Computed values

At the r2SCAN+rVV10 with PBEsol's Born charges and ε∞ level, CaTiO$_3$ with the perovskite structure ((110) film at 0% biaxial strain, space group P-1, pseudocubic axes a ≤ b, single domain at 0 K and fixed strain) (remark: this method missed its lab check; functionals disagree over twofold along one direction; r2SCAN+rVV10 overestimates undoped CaTiO3's permittivity) shows an average static dielectric constant of 445, an out-of-plane static dielectric constant of 437, a static relative permittivity along the a axis of 309, a static relative permittivity along the b axis of 580 and a static dielectric constant along c of 448.
According to r2SCAN+rVV10, polar orthorhombic (Pca21) ZrO$_2$ with Sr on 3.12% of the cation sites and compensating vacancies on 1.56% of the O sites ((001) film at 0% biaxial strain, one quasi-random Zr31SrO63 cell, single domain, axis 1 the long one and 3 along the polarization as counted from fluorite) (remark: not checked against measurements) has a piezoelectric stress constant e33 of -1.60 C/m2, a piezoelectric stress constant e31 of -1.49 C/m2, a piezoelectric stress constant e32 of -1.97 C/m2, a piezoelectric stress constant e15 of -0.25 C/m2 and a piezoelectric stress constant e24 of 0.65 C/m2.
At the transition-state theory on rev-vdW-DF2//r2SCAN+rVV10 level, the reaction SiH2Cl* + H* → SiH2* + HCl(g) (elimination from an adsorbed fragment; the group's Cl leaves with the other site's H) at two neighbouring atoms of a step's edge (Si-SiH2Cl and Si-H) on otherwise hydrogen-covered silicon (001)-(2×1) surface with SB steps in the nonrebonded configuration (4.73 nm² cell) (remark: not checked against measurements; a lower path may exist; the products lie above the transition state) shows a lg(k/s⁻¹) at 400 °C of -6.5, a lg(k/s⁻¹) at 600 °C of -2.1, a lg(k/s⁻¹) at 800 °C of 0.7 and a lg(k/s⁻¹) at 1000 °C of 2.7.
According to ωB97M-V//ωB97X-D3(BJ), gas-phase dissociative attachment (e + Sr(OH)$_2$ → OH + Sr(OH)⁻) (remark: not checked against measurements) has a 0 K thermochemical limit for the reaction of 3.73 eV.
At the transition-state theory on HSE06-D3(BJ)//r2SCAN+rVV10 level, the reaction MoCl5 → MoCl4* + Cl* at a full inhibitor layer of dichlorodimethylsilane (bound by SiMe2Cl2 + H* → SiC2H6Cl* + HCl; 3.6 per nm²), less one molecule per cell, on amorphous Al$_2$O$_3$ with 7.2 OH per 100 Å² of surface (1.11 nm² cell, gas at 10 Pa) (remark: not checked against measurements; in the adsorbed product the ligand only bridges to the surface; one patch of a glass that a learned potential made; the product can fall back, so it assumes a further step that takes 1 s; the slab has a lower form; with estimated vibrations) shows a log10 of the net turnover frequency in s⁻¹ at 250 °C, neglecting competing reactions of -12.2, a log10 of the net turnover frequency in s⁻¹ at 400 °C, neglecting competing reactions of -12.6 and a log10 of the net turnover frequency in s⁻¹ at 550 °C, neglecting competing reactions of -12.8.
At the rev-vdW-DF2 level, H$_2$O adsorbed on the Si-terminated CoSi$_2$(111) surface shows a ΔE$_{ZPE}$,ads of 0.07 eV, an adsorbate net charge from Bader charge analysis of -0.02 e, an adsorption-induced work function shift Δφ for a surface area of 1.12 nm² per adsorbate of -0.50 eV and a top harmonic vibrational frequency of the adsorbed species of 3550 1/cm.
According to HSE06, Zn$_{\mathrm{i}}$ migration in zincblende Si$_{0.5}$Ge$_{0.5}$ (an ordered alloy, path: the lowest for long-range travel, charge +2) (remark: a rival form or path lies close; not checked against measurements) has a lowest principal component of the activation elastic dipole tensor, transition state minus the orientation average of the ground state (positive if the crystal expands) of 0.6 eV, a middle eigenvalue of ΔP = P$_{saddle}$ − ⟨P$_{ground}$ state⟩, with ⟨ ⟩ the average over orientations (positive for lattice expansion) of 2.7 eV and a max. principal value of the migration dipole tensor, transition state minus orientational average of the ground state (> 0 for expansion) of 2.7 eV.
At the r2SCAN+rVV10 level, the reaction [C5H7O2]* + Ru(tmm)(CO)3 → [C5H7O2]Ru(tmm)(CO)2* + CO (Ru(tmm)(CO)3 = tricarbonyl(trimethylenemethane)ruthenium) at a full inhibitor layer of acetylacetone (enol) (bound by Hacac → C5H7O2* + ½ H2; 2.7 per nm²) on clean (0001) surface of cobalt (1.47 nm² cell) (remark: an unconfirmed saddle) shows an interatomic distance between the reacting ruthenium and oxygen atoms at the transition state of 2.67 angstrom and an interatomic distance between the reacting ruthenium and carbon atoms at the transition state of 2.62 angstrom.
At the PBEsol + non-self-consistent spin-orbit coupling level, a freestanding 1.11-nm-thick (110)-oriented thin film of cubic platinum (space group Fm-3m, #225) (8 atomic layers, 300 K, current along [1-10]) (remark: not checked against measurements) shows a ballistic conductance per unit width G/W of 19.8 G₀/nm, an area-normalized ballistic conductance of 1.39 ×10¹⁵ S/m², a ballistic G/A as a fraction of the bulk value of 0.787 and a σ/σ$_{bulk}$ (same constant τ) of 0.594.
At the r2SCAN level, oxygen vacancy near the a-SiO$_2$/a-InGaZnO$_4$ interface (0.8 Å into the amorphous InGaZnO4 from interface 1, at a site bonded to 1 Ga + 1 In + 1 Si, Fermi level at the VBM of amorphous InGaZnO4, against O2 molecules) (remark: one site in one model; a lower structure may be missing; not checked against measurements) shows a formation energy of the defect with charge q = +2 of 0.70 eV.
According to r2SCAN, the 12 O atoms (those within 4 Å of the defect) at interstitial H (charge -1; as H on metal; nearest metals Ga at 1.6 Å, Ga at 2.4 Å, Zn at 2.5 Å, Zn at 3.0 Å and In at 3.5 Å) in amorphous InGaZnO_x (In/Ga/Zn molar ratio 2/2/1) (remark: not checked against measurements; a learned potential made the glass; usually not the lowest form at this charge; includes a lasting rearrangement of the glass; without the cell's charged background, about 0.2 eV higher per unit of positive charge) has a mean initial-state ΔE$_B$(O 1s) relative to the same atoms with no defect of -0.18 eV.
According to HSE06 + transition-state theory with r2SCAN prefactors, oxygen vacancy in low-density amorphous InGaZnO$_4$ (4.75 g/cm³) (mean over samples) (remark: a learned potential made the glass; not checked against measurements) has a log₁₀(D / cm² s⁻¹) in charge state +2 at 100 °C of -23.0, a log₁₀(D / cm² s⁻¹) in charge state +2 at 200 °C of -18.4, a log₁₀(D / cm² s⁻¹) in charge state +2 at 300 °C of -15.4 and a log₁₀(D / cm² s⁻¹) in charge state +2 at 400 °C of -13.3.